First-principles data

[PBE0-D3(BJ)//ωB97X-D3(BJ)] BHF + H⁺ + 2e⁻ channel in the electron ionization of gas-phase BH2F (remark: not checked against measurements): thermodynamic threshold (T = 0 K) = 17.91 eV
[HSE06 on r2SCAN geometries] Ga-Zn-O in the amorphous phase (Ga:Zn at. ratio 2:1), O atom (neighbours Zn at 1.95 Å (which has 4 O), Zn at 1.98 Å (4 O), Zn at 2.09 Å (3 O), Zn at 2.09 Å (5 O); 2.67 Å from the defect) at interstitial H (charge -1; as H on metal; nearest metals Zn at 1.7 Å, Zn at 1.8 Å, Zn at 1.9 Å, Ga at 3.1 Å and Ga at 3.5 Å) (remark: such values missed their lab check; a learned potential made the glass; usually not the lowest form at this charge; includes a lasting rearrangement of the glass): ¹⁷O quadrupolar coupling constant C_Q = 3.10 MHz, quadrupolar asymmetry = 0.56
[ωB97M(2)//PBE0-D3(BJ)] gaseous Ru(acac)2, acac: acetylacetonato: singlet-state energy minus triplet-state energy = 48.7 kJ mol⁻¹
[r2SCAN+rVV10//rev-vdW-DF2] the reaction CH3NHCH2* → CH3NHCH* + H* on Al/Co-terminated CoAl(110) (remark: not checked against measurements; the slab's lower magnetic state isn't used): reaction energy with each species adsorbed separately = -0.48 eV
[r2SCAN + T-matrix and Boltzmann transport] 4H-SiC, Au_Si, 4H polytype, 1×10²⁰ cm⁻³ neutral defects on hexagonal Si sites, 3 unpaired electrons each (remark: this method missed its lab check; leaves out scattering by the defect's spin or reorientation): average inverse phonon lifetime due to defects at 2 THz = 10 ns⁻¹, average inverse phonon lifetime due to defects at 3 THz = 1200 ns⁻¹, average inverse phonon lifetime due to defects at 4 THz = 75 ns⁻¹, average inverse phonon lifetime due to defects at 6 THz = 40 ns⁻¹, average inverse phonon lifetime due to defects at 8 THz = 64 ns⁻¹, average inverse phonon lifetime due to defects at 12 THz = 97 ns⁻¹
[HSE06 on r2SCAN geometries] amorphous phase of In-Ga-Zn-O with 2:1:1 cation stoichiometry, Zn atom (neighbours O at 1.87, 2.06, 2.20 and 2.20 Å; H at 1.90 Å; nearest metal Ga at 2.85 Å; 1.9 Å from the defect) at an O vacancy holding two H (charge 0; as two H on metals; the missing O was bonded to 2 In and 2 Zn; nearest metals Zn at 2.0 Å, In at 2.1 Å, In at 2.2 Å, Zn at 2.5 Å and Zn at 3.4 Å) (remark: such values missed their lab check; a learned potential made the glass): zinc-67 quadrupolar coupling C_Q = -32.8 MHz, quadrupolar asymmetry = 0.81
[ωB97M-V//ωB97X-D3(BJ)] the gas-phase dissociative ionization e⁻ + Te(SiMe3)2 → Te(SiMe3)⁺ + SiMe3 + 2 e⁻ (remark: not checked against measurements): thermodynamic threshold (T = 0 K) = 10.91 eV
[rev-vdW-DF2//r2SCAN+rVV10] bare W(110) slab, reaction MoO2Cl2 → MoO2Cl* + Cl* at a full inhibitor layer of aniline (bound by aniline → C6H6N* + ½ H2; 2.0 per nm²), less one molecule per cell,, lateral cell area: 1.48 nm² (remark: not checked against measurements): reaction energy from the separated reactants to the adsorbed products = -4.91 eV